DFT results

compound, symmetry, system, theory, remark, result
AuAg4In, P3m1, "(11-20) surface, 8.9 Å film", r2SCAN meta-GGA, -, calculated electronic band gap 0.0 eV
Y4SiSeS2, P2/m, -, DFT (PBEsol), -, mean density of states in a window of roughly ±0.4 eV centred on EF 0.325 states/eV per atom
N3Sc4Zn, P63/mmc, -, optB88-vdW, -, mean density of states in a window of roughly ±0.4 eV centred on EF 0.409 states/eV per atom
La3Au8In3, P-1, -, DFT (PBEsol), -, mean density of states in a window of roughly ±0.4 eV centred on EF 0.521 states/eV per atom
Rb2NaTiF6, Fm-3m, -, r2SCAN meta-GGA, -, spin polarization near the Fermi level 100 %; largest on-site spin moment 0.786 Bohr magnetons
CuSnZr(11-20) surface, P-6m2, slab thickness = 8.8 Å, DFT-LDA, doubtful: it includes the strain energy of another functional's geometry, γ_surf 1.7 J/m2
Mg2In3, R-3m, -, EV93, -, calculated electronic band gap 0.0 eV
BiGaO3, Pnma, "neutral Ga vacancy, 40-atom cell, from the pure elements", optPBE-vdW, doubtful: it includes the strain energy of another functional's geometry, formation energy 6.2 eV
C2NaO2, P21/c, "K substituting for Na, sublattice concentration 1/8", r2SCAN meta-GGA, -, ΔE_sub 0.0 eV
Ag2In2SSe3, C2, "Sb substituting for S, sublattice concentration 1/4", optPBE-vdW, doubtful: it includes the strain energy of another functional's geometry, ΔE_sub 1.7 eV
V3S4, C2/m, "(010) surface, 7.9 Å film", r2SCAN meta-GGA, not the ground state; doubtful, mean density of states in a window of roughly ±0.2 eV centred on EF 0.270 states/eV per atom; spin polarization near the Fermi level 83.01 %; largest on-site spin moment 2.086 Bohr magnetons
Al6Au2Pd, Immm, -, PET-OMat-S (machine-learned potential), -, cell volume per atom 18 Å3/atom
Co4NbZr, F-43m, "Sc substituting for Zr, sublattice concentration 1/4", r2SCAN meta-GGA, -, ΔE_sub -0.1 eV
AgCuIr3Ru5, P3m1, "Pd substituting for Ir (site 1 of 3), Pd doping level: 11.1%", DFT (PBEsol), doubtful, net spin magnetization integrated over the cell 1.364 Bohr magnetons
tetragonal silver tantalate(101) surface, -, slab thickness = 9.6 Å, DFT (PBEsol), -, γ_surf 0.8 J/m2
manganese mononitride, I4/m, -, MACE-MPA-0 (machine-learned potential), -, cell volume per atom 11 Å3/atom
KSbSr, P63/mmc, "Cs substituting for K, sublattice concentration 1/16", rev-vdW-DF2, doubtful: it includes the strain energy of another functional's geometry, ΔE_sub 0.3 eV
FeNi4Pt4, I4/mmm, -, PET-OMat-S (machine-learned potential), -, cell volume per atom 13 Å3/atom
CaC2, P42/mnm, -, r²SCAN0, -, calculated electronic band gap 4.2 eV
AlHf4Zr, P-6, -, r2SCAN meta-GGA, -, mean density of states in a window of roughly ±0.4 eV centred on EF 0.749 states/eV per atom; excess enthalpy over a mechanical mixture of P-62m Hf5Al and P-62m Zr5Al 3.493 meV per atom
AgAu4Ga2La, R-3m, -, HSEsol, -, mean density of states in a window of roughly ±0.2 eV centred on EF 0.296 states/eV per atom
Ta6TiW5, Immm, -, HSE06 hybrid DFT, -, calculated electronic band gap 0.0 eV
BaIrP2Rh(100) surface, I-4m2, slab thickness = 7.8 Å, BLYP, doubtful: it includes the strain energy of another functional's geometry, γ_surf 0.4 J/m2
BaCaSb(100) surface, P4/nmm, slab thickness = 12.3 Å, optB86b-vdW, -, work function Φ 2.9 eV